With MACE-MPA-0 (machine-learned potential), we obtain for InCu6V (space group P4/mmm) (remark: not the ground state) a lowest zone-center optical phonon frequency (negative if imaginary) of 79.29 cm^-1.

Calculations on Al4Au3La2Ge (space group P-4m2) (uniaxial ε_[100] = -3%, ε⊥ = 0) with r2SCAN yield a DOS within ~0.2 eV of EF of 0.348 states/eV per atom, an energy relative to the unstrained structure of 9.038 meV per atom and a tension-positive uniaxial stress of -4.979 GPa.

Calculations on Al5PdY (space group P4/mmm) with LDA (VWN) yield a DOS within ~0.2 eV of EF of 0.321 states/eV per atom.

Calculations on Ag2GeS2Te (space group Cmc21) with MACE-MPA-0 (machine-learned potential) yield a Hill shear modulus of 11.69 GPa, a Hill-averaged Young's modulus of 32.06 GPa, a Voigt-Reuss-Hill Poisson ratio ν_VRH of 0.371, an isotropic aggregate VP of 3.340 km s⁻¹, a transverse elastic wave velocity in the polycrystal of 1.514 km s⁻¹ and a Debye temperature ΘD from the average sound velocity of 171.5 K.

Calculations on Pd8NbTi (space group P4/m) (pressure: 6 GPa) with LDA yield a DOS within ~0.2 eV of EF of 0.898 states/eV per atom.

Calculations on UAsS (space group I4/mmm) with r2SCAN yield a B0 of 88 GPa. When UAsS (P4/nmm) is measured, the bulk modulus is 105 GPa.

With r2SCAN, we obtain for Cu2Ir4TiZr (space group P4/mmm) (pressure: 6 GPa) a mean atomic volume of 14 Å3/atom.

With r2SCAN+D3(BJ), we obtain for SiH3BrClF (space group Pnma) a calculated electronic band gap of 2.6 eV.

With HSE06+D3(BJ), we obtain for NbMoWReSe8 (space group Pmm2) (+1.5% biaxial strain in the (010) plane) a calculated electronic band gap of 0.0 eV.

Calculations on tellurium (space group P41) with QSGW yield a calculated minimum direct band gap of 1.030 eV. Experiment gives Te (hexagonal, P3121) a band gap of 0.33 eV.

With HISS, we obtain for Ru4Zr2TaGe2Si2 (space group Immm) a calculated electronic band gap of 0.0 eV.

Calculations on GeBiSe (space group C2/m) with HSE06+D3(BJ) yield a calculated minimum direct band gap of 0.534 eV.